Calculated properties

Crystal  Case  Method  Remark  C_Q(⁶⁷Zn) [MHz]  EFG asymmetry parameter η
InGaZnO₄ in the amorphous phase  Zn atom (neighbours O at 1.89, 1.94 and 2.08 Å; H at 1.66 Å; nearest metal Zn at 2.98 Å; 1.66 Å from the defect) at an O vacancy holding one H (charge -1; as H on metal; the missing O was bonded to 1 In and 3 Zn; nearest metals Zn at 1.7 Å, Zn at 1.9 Å, Zn at 2.6 Å, In at 3.1 Å and Ga at 3.3 Å)  LAK on r2SCAN geometries  such values missed their lab check; a learned potential made the glass; metals trap two of the electrons, and in HSE06 such forms are almost never as stable as charge +1  23.1  0.51